| Compound | Case | Theory | Remark | Result |
|---|---|---|---|---|
| clean (0001)-oriented α-Al2O3 surface | Si atom (bonded to 3 Cl and Si; one of 2 alike) of intact adsorbed Si2Cl6, coverage 0.73 × 10¹⁴ cm⁻² | PBEsol ΔSCF on r²SCAN+rVV10 geometries | its lab check passed, but had no case like this; at best metastable, as a reacted form is lower | Si 2p3/2 binding energy (referenced to the vacuum level of the adsorbate-free surface, calibrated to one measured line) 108.96 eV |
| self-trapped holes (a peroxide at charge +2) in amorphous InGaZnO4 (cooled at 270 K/ps) | on atoms within a few Å of an O site at the top of the valence band, originally bonded to Zn at 1.94 Å, Zn at 1.99 Å, Zn at 2.00 Å, In at 2.22 Å | r²SCAN | a learned potential made the glass; not checked against measurements, and a related check on crystals missed; a single hole may be bound too weakly; one site in one model; includes a lasting rearrangement of the glass; the holes would rather be in the valence band | donor ionization energy (+1/0) 1.59 eV; (+1/0) charge transition level above the VBM -0.11 eV |